Calculated properties

r²SCAN predicts that ordered BeMg0.5Zn0.5Ge2N4 (#6) (remark: doubtful: two programs disagree under PBEsol) has a formation energy of -0.57 eV per atom.

GGA-PBEsol gives ThNiPb (#216) a formation energy of -0.49 eV per atom.

MACE-MPA-0 (machine-learned potential) gives Y2NiN2 (#139) a formation energy of -1.31 eV per atom.

PET-MAD-S 1.6+D3(BJ) (machine-learned potential) predicts that MgAg2SiS4 (#121) has a formation energy of -0.82 eV per atom.

rVV10 gives ordered Li3As0.5Sb0.5 (#187) (remark: doubtful: it includes the strain energy of another functional's geometry) a formation energy of -0.67 eV per atom.

BEEF-vdW gives UCoGe (#62) (remark: doubtful: it includes the strain energy of another functional's geometry) a formation energy of -0.36 eV per atom.

r²SCAN gives Ag2Se2S (C2/m) a formation energy of -0.03 eV per atom.

HSE predicts that ordered Hf2TiSi1.5Ge0.5 (#38) has a formation energy of -0.83 eV per atom.